Calculated properties

We ran LAK on r²SCAN geometries on an In atom (bonded to 6 O; 3.24 Å from the defect) at interstitial H (charge -1; as H on metal; nearest metals Ga at 1.6 Å, Ga at 1.8 Å, Zn at 2.8 Å, Ga at 3.1 Å and In at 3.2 Å) in amorphous In-Ga-Zn oxide (In:Ga:Zn = 1:4:1) (remark: such values missed their lab check, which had only other elements; a learned potential made the glass; usually not the lowest form at this charge) and found that its ¹¹⁵In quadrupole coupling C_Q (eQV_zz/h) is 124 MHz.
When Ta$_{Zr}$–H$_{i}$ in m-zirconia (charge +1, spin 1/2, about C1 symmetry, nucleus: Zr with 7 O at 2.05 to 2.28 Å, 3.43 Å from the atom with the most spin) is calculated with DD-PBE0 on HSE06 geometries (remark: this charge is never the stable one), the ∫(ρ↑ − ρ↓) dV over the atom's Voronoi cell is 0.006 electrons.
When the O atom (of those within 4 Å) whose 1s level changes most at an O vacancy (charge +2) in amorphous ternary oxide containing indium and gallium in a mole ratio of 1 to 2 is calculated with LAK with a full core hole on r²SCAN geometries (remark: such values missed their lab check; a learned potential made the glass; some sites include a lasting rearrangement of the glass), the O K-edge absorption centroid shift relative to the same atom without the defect, averaged over 37 sites is -0.13 eV, the O K-edge XANES centroid shift vs. the same atom without the defect (min of 37 sites) is -0.94 eV, the O K-edge XAS center-of-mass shift relative to the same atom with no defect (top of the range over 37 sites) is 0.61 eV, the 1σ scatter of the O K-edge XAS center-of-gravity shift over 37 sites is 0.33 eV, the per-atom defect-induced shift of the O K-edge centroid, averaged over the 8 O sites coordinated by 3 Ga is 0.01 eV and the ⟨ΔE$_{centroid}$⟩ (O K-edge XAS, same atom with defect minus without, mean over the 5 sites bonded to 2 In and 1 Ga) is 0.02 eV.
We ran r²SCAN ΔSCF on Ca on Hf's site next to Zr on Hf's site in monoclinic HfO2 (space group P21/c) (charge -2, atom: Zr with 7 O at 1.96 to 2.30 Å, part of the defect) (remark: such values missed their lab check, which had only other elements) and found that its Zr 3d core-level binding energy shift relative to substitutional Zr on the Hf site in charge state 0 is -0.59 eV, its initial-state Zr 3d binding-energy shift with respect to the Zr_Hf defect with charge 0 is -0.61 eV and its final-state component of the Zr 3d CLS (vs. Zr_Hf with q = 0) is 0.02 eV.